DFT results

AgCa2GaSe4 [I-42m] | PET-OMat-S+D3(BJ) (machine-learned potential) | formation energy from the elements: -1.04 eV/atom
K3NaZn2Se4 [Cm, no. 8] | DFT (r2SCAN) | lowest zone-center optical phonon frequency (negative if imaginary): 64.05 1/cm | average ε_∞: 4.104 | long-wavelength index of refraction (isotropic average): 2.026
VPt3Zn2 [P4/mmm, no. 123] | HSEsol | V/N: 13.8 A^3/atom
Sr2RuGa [R3m], at 4.5 GPa | DFT (PBEsol) (remark: without LO-TO splitting) | top zone-centre optical mode: 269 1/cm
AgPbBr3 [Pm, no. 6], (001)-plane biaxial strain: +1.2% | HSE06+BSE | index of refraction n at a wavelength of 589 nm accounting for electron-hole attraction: 2.377
Zn5S4Se [R3m] | SevenNet-l3i5 (machine-learned potential) | G_VRH: 27.90 GPa | modulus of elasticity (Hill average): 73.60 GPa | elastic constant C11: 112.6 GPa | elastic constant C12: 49.08 GPa | elastic constant C13: 41.44 GPa | elastic constant C33: 120.7 GPa
Tl2In3Cl2Br3 [Cm] | PET-MAD-S 1.6 (machine-learned potential) | B_0: 20 GPa
LaAgIn3 [I4mm, no. 107] | DFT (LDA) | calculated bandgap: 0.00 eV